Simulation summary

With DFT (r2SCAN), we obtain for Ce<sub>2</sub>PtRh<sub>5</sub>B<sub>2</sub> (space group I4/mmm) a net magnetic moment μ of 0.1 μB per atom.
With DFT (r2SCAN), we obtain for a (10-11) film of FeSn (about 8 Å thick, with Ge for the outermost Sn) a net magnetic moment μ of 1.3 μB per atom.
With DFT-PBEsol, we obtain for the (11-20) surface of TaFeB4 (space group P6/mmm) (6.2 Å film) a net magnetic moment μ of 0.2 μB per atom.
With DFT-PBEsol, we obtain for a (110) slab of TiMnFeCo (space group F-43m) (4.0 Å thin film) (remark: doubtful) a net magnetic moment μ of 0.6 μB per atom.
With WC, we obtain for a (0001)-oriented film of EuHg<sub>3</sub> (ca. 8 Å thick) (remark: not the ground state) a net magnetic moment μ of 1.8 μB per atom.
With DFT (r2SCAN), we obtain for Ta<sub>4</sub>Ti<sub>3</sub>VFe<sub>4</sub> (space group P2/m) (remark: doubtful) a net magnetic moment μ of 0.4 μB per atom.
Calculations on HfVSn<sub>2</sub>O<sub>8</sub> (space group Immm) with vdW-DF2 yield a net magnetic moment μ of 0.1 μB per atom.
Calculations on the (11-20) surface of RuRhCoAl (space group P3m1) (5.4 Å film) with hybrid DFT (HSE06) yield a net magnetic moment μ of 1.0 μB per atom.
With HISS, we obtain for A15 V<sub>3</sub>Al a net magnetic moment μ of 0.6 μB per atom.
With hybrid DFT (HSE06), we obtain for CuHgO<sub>2</sub> (space group C2/m) a net magnetic moment μ of 0.2 μB per atom.
With DFT (r2SCAN), we obtain for the (100) surface of RhPt2Zn (space group I4/mmm) (5.8 Å film) a net magnetic moment μ of 0.0 μB per atom.
Calculations on a (001) slab of Cr<sub>2</sub>AgS<sub>4</sub> (space group C2/m) (15.8 Å thin film) with hybrid DFT (HSE06) yield a net magnetic moment μ of 0.7 μB per atom.
Calculations on a (10-10) slab of TaCrN (space group P31m) (13.1 Å thin film) with r2SCAN+rVV10 (remark: doubtful: the run may have ended in a false, metastable or unconverged electronic or spin state) yield a net magnetic moment μ of 0.6 μB per atom.
Calculations on Mn<sub>2</sub>FeAl<sub>3</sub> (space group P4/mmm) with vdW-DF yield a net magnetic moment μ of 0.7 μB per atom.
Calculations on a (100) slab of Fe<sub>4</sub>Co<sub>4</sub>Ni<sub>5</sub> (space group I4/m) (4.5 Å thin film) with DFT (r2SCAN) yield a net magnetic moment μ of 1.8 μB per atom.
Calculations on a (110) slab of NbMnFeAl (space group F-43m) (8.3 Å thin film) with DFT (LDA) yield a net magnetic moment μ of 0.4 μB per atom.
Calculations on NbV2S6 (space group P-31m) with LDA+SOC yield a net magnetic moment μ of 0.1 μB per atom.
With hybrid DFT (HSE06), we obtain for a (111) slab of L12 MnPd<sub>3</sub> (11.1 Å thin film) a net magnetic moment μ of 1.3 μB per atom.
Calculations on a (110)-oriented film of TiCo<sub>2</sub>Si (t ≈ 8 Å, outermost Co atoms replaced with Ni) with SOGGA (remark: doubtful) yield a net magnetic moment μ of 0.2 μB per atom.
Calculations on Co<sub>3</sub>Pd<sub>2</sub>Ni<sub>3</sub> (space group Pmmm) with DFT (r2SCAN) yield a net magnetic moment μ of 1.1 μB per atom.
Calculations on B2 ZrCo (space group Pm-3m) with DFT (r2SCAN) (remark: not the ground state) yield a net magnetic moment μ of 0.5 μB per atom.
Calculations on the (100) surface of BaMnRuP2 (space group I-4m2) (3.9 Å film) with DFT-PBEsol yield a net magnetic moment μ of 0.7 μB per atom.
Calculations on copper(II) tantalate (CuTa<sub>2</sub>O<sub>6</sub>) (space group P-1) with WC yield a net magnetic moment μ of 0.0 μB per atom.
Calculations on LiCr<sub>2</sub>IO<sub>6</sub> (space group R3) with DFT-PBEsol yield a net magnetic moment μ of 0.6 μB per atom.